Simulation summary

crystal & space group & functional & remark & magnetic moment per atom [μ_B/atom] \\
\hline
Ti2ReCoNiGa & P3m1 & r²SCAN & - & 0.19 \\
RhIrP & F-43m & r²SCAN & - & 0.00 \\
HfPb & P4/nmm & GGA-PBEsol & - & 0.00 \\
Ni2AsP & P21/c & r²SCAN & - & 0.00 \\
NiPd2Te2 & P321 & r²SCAN & - & 0.00 \\
PdTi11O24 & Pmmm & r2SCAN+U & - & 0.00 \\
ScFe & Pm-3m & r²SCAN & - & 0.74 \\
Bi12SbO20 & I23 & r2SCAN+rVV10 & the magnetic order is undecided & 0.03 \\
NiPb & P4/nmm & r²SCAN & the magnetic order is undecided & 0.00 \\
Ga15TcON15 & Cm & HSEsol & - & 0.00 \\
RuZnAl2 & Fm-3m & r²SCAN & - & 0.00 \\
InSb3Se6 & P21/m & r2SCAN+rVV10 & - & 0.00 \\
chalcopyrite-type CuPN2 & - & r²SCAN & - & 0.00 \\
Sc9Ge11 & Pmmn & r²SCAN & - & 0.00 \\
MgNi2Si2 & P-3m1 & HSE06 & - & 0.00 \\
K3NbO3(O2) & Pnma & r²SCAN & - & 0.00 \\